Computed values

amorphous In-Ga oxide (In:Ga = 3:1), O atom (bonded to 3 In; 4.00 Å from the defect) at interstitial H (charge +1; as a hydroxyl; nearest metals Ga at 2.4 Å, In at 2.6 Å, In at 2.7 Å, In at 2.8 Å and In at 3.1 Å) by r²SCAN (remark: such values missed their lab check; a learned potential made the glass) => C_Q (e²qQ/h) of ¹⁷O 6.72 MHz, quadrupolar asymmetry parameter ηQ 0.44
Al4Sb3As [P-43m], Ni on Al's site, an ordered alloy by r2SCAN+rVV10 with HSE06 band edges (remark: spin-orbit coupling matters here, and is left out; less sure for a partly filled d or f shell; this method missed its lab check) => (0/-) acceptor level above the valence band 0.36 eV, (0/-) acceptor level below the conduction band 1.06 eV
a Ge vacancy near the interface of Al2O3 on Ge(001), 0.6 Å into the Ge from interface 1, the upper (001) face of Ge against Al2O3, at a site bonded to 2 Ge + 2 O, Fermi level at the VBM of Ge, against Ge by HSE06 (remark: one site in one model; includes a wider rearrangement of the stack; not converged with the cell's size; not checked against measurements) => defect formation energy in charge state -2 2.22 eV
a regular Si-O bond near the interface of HfO2 on Si(001), 0.4 Å into the Si from interface 1, the upper (001) face of Si against HfO2, total charge 0, reaction: among the atoms of Si-O + HF, a step that breaks Si-O, Hf-O, O-Hf, O-H, Hf-F, Hf-O, O-Hf, Hf-O and Hf-F and forms Si-F, O-H, O-Hf, O-Hf, Hf-O, Hf-O and O-Hf by HSE06 (remark: one path at one site in one model; may include a change elsewhere in the stack; not checked against measurements) => ΔE_rxn 2.31 eV
amorphous In-Ga-Zn oxide (In:Ga:Zn = 1:3:6), In atom (with a share of the trapped electrons; neighbours O at 2.15, 2.25, 2.27 and 2.55 Å; nearest metal Zn at 2.73 Å; 1.64 Å from the defect) at an O vacancy with one H 3.6 Å away (charge -1; as H on metal; the missing O was bonded to 4 Zn; the metals nearest to the vacant site are Zn at 1.6 Å, In at 1.6 Å, Zn at 1.9 Å, Zn at 3.3 Å and Zn at 3.5 Å) by HSE06 ΔSCF on r2SCAN geometries (remark: not checked against measurements; a learned potential made the glass; metals trap two of the electrons, and in HSE06 such forms are almost never as stable as charge +1; without the cell's charged background, about 0.2 eV higher per unit of positive charge) => indium 3d core-level binding energy minus its mean value in the film without defects -0.22 eV
amorphous In-Ga-O with In:Ga = 1:5, O atom (bonded to 1 In and 2 Ga; 3.99 Å from the defect) (the higher in shift of 2 such) at interstitial H (charge +1; as a hydroxyl; nearest metals Ga at 2.4 Å, Ga at 2.6 Å, Ga at 2.7 Å, In at 2.8 Å and In at 2.9 Å) by r²SCAN (remark: not checked against measurements; a learned potential made the glass; without the cell's charged background, about 0.2 eV higher per unit of positive charge; with the core hole its sign may differ) => initial-state O 1s core-level binding energy shift relative to the O average in the defect-free film 0.38 eV, change in the atom's initial-state O 1s binding energy on introducing the defect 0.01 eV
a shorted capacitor of polar (Pca21) Hf0.5Zr0.5O2 (001) between O-ended RuO2(100) electrodes, 8 cation planes thick, ordered alloy, rutile RuO2 strained to fit the film, abrupt single-domain model, polarization counted from cubic fluorite, with 1/2 H added for each outermost cation at its top interface, polarized away from the top interface by TASK on r2SCAN+rVV10 geometries (remark: not checked against measurements; sensitive to spin) => Ez in the film (+z along the out-of-plane polarization) -6.9 MV/cm
bare α-Al₂O₃ (0001) substrate, Cl atom (bonded to Al, and to Al of the surface; one of 2 alike) of intact adsorbed AlMeCl2, coverage 0.73 per nm² by r2SCAN+rVV10 => bond length d(Cl-Al) 2.43 Å, adsorbate–substrate bond distance d(Cl–Al) 2.26 Å, Δz above the uppermost heavy atom of the adsorbate-free surface 2.5 Å
La(C₂H₃O₂)(OH)(H₂O)₇⁺ (aq), capped square antiprismatic, singlet, ligand bound by 1 carboxyl O; ligand, in any protonation state: acetate by B3LYP-D4/C-PCM with 12 explicit outer waters => average bond distance between La and the carboxyl O of the ligand 2.674 Å, La–O(H) bond length (avg.) 2.526 Å, average La–OH₂ bond length 2.696 Å, number of hydrogen bonds donated to outer-sphere water molecules 12, number of H-bonds accepted by the solute from the outer waters 8
bare Co(0001), surface Co atom (bonded to 2 H and 9 Co; 0.1 Å above the adsorbate-free surface's top heavy atom) beside reacted H2Se (split into Se (on Co) and 2 × H (on Co)), coverage 1.19 per nm² by RPBE ΔSCF on r2SCAN+rVV10 geometries (remark: its lab check passed, but had no case like this; other products may be lower; about the mean of a spin-split line) => Co 2p3/2 binding energy shift relative to the substrate peak -0.16 eV
amorphous LaAlO3, reaction Al-O + H2 → Al-H + H-O of one molecule with one Al-O bond, at one 1.76 Å bond picked for a low transition state, with the attacked Al bonded to 4 O, and the leaving O to 1 Al and 3 La at angles of 84°, 123° and 131° to the bond by transition-state theory on r2SCAN+rVV10 (remark: not checked against measurements; a learned potential made the glass; other bonds change too; may be several orders of magnitude too high; the search is unsure in glasses with a metal; includes the molecule's move from another atom, where it may react more easily; the attacked bond doesn't fully break; a higher saddle may lie on the way; no tunnelling or back reaction) => log10 of the first-order rate constant in s⁻¹ at 25 °C for a molecule adjacent to the bond -1.0
monoclinic (P21/c) Hf0.75Zr0.25O2 with Gd on 12.5% of the cation sites and compensating vacancies on 3.12% of the O sites, stress-free, one quasi-random Hf21Zr7Gd4O62 cell by r²SCAN (remark: not checked against measurements) => one third of the trace of the optical dielectric tensor 4.52
amorphous In-Ga-Zn oxide (In:Ga:Zn = 4:1:1), O atom (bonded to 4 In; 3.04 Å from the defect) at an O vacancy (charge 0; the missing O was bonded to 4 In; nearest metals In at 1.8 Å, In at 2.1 Å, In at 2.2 Å, In at 2.8 Å and In at 3.5 Å) by LAK on r2SCAN geometries (remark: such values missed their lab check; a learned potential made the glass; includes a lasting rearrangement of the glass) => C_Q (e²qQ/h) of ¹⁷O 1.79 MHz
initially bare amorphous HfO2, then modified (added HBr: 0.8 per nm²), recoil ejection of Br from the surface, kick along the outward normal to the Br atom, which has 1 Br-Hf bond to the surface and is outermost, 1.19 nm² cell at 0 K, one trajectory after a recoil of 5.534 eV by r2SCAN molecular dynamics (remark: the fragment may still share charge with the slab where its flight was stopped; a learned potential made the glass) => Br kinetic energy perpendicular to the surface at 14.8 fs 4.86 eV, Br kinetic energy perpendicular to the surface at 29.8 fs 3.96 eV, Br kinetic energy perpendicular to the surface at 47.8 fs 3.14 eV, Br kinetic energy perpendicular to the surface at 65.8 fs 2.57 eV, Br kinetic energy perpendicular to the surface at 86.8 fs 2.12 eV, Br kinetic energy perpendicular to the surface at 110.8 fs 1.79 eV
B on Si's site with added H near the interface of SiO2 on Si0.75Ge0.25(001) strained to Si, 3.5 Å into the Si0.75Ge0.25 from interface 1 by TASK (remark: one site in one model; shallow levels aren't counted) => stable charge from the valence band maximum to the conduction band minimum of Si₀.₇₅Ge₀.₂₅ 0.00 e
B on a lattice site of the Σ5 (310) symmetric tilt boundary with [001] tilt axis in diamond-cubic Si, substituting for Si 1.7 Å from the boundary plane, charge -1, one solute atom per 0.94 nm² by r²SCAN (remark: not checked against measurements; no finite-size charge correction) => impurity segregation energy with respect to the substitutional position in bulk Si (negative = attractive) 0.20 eV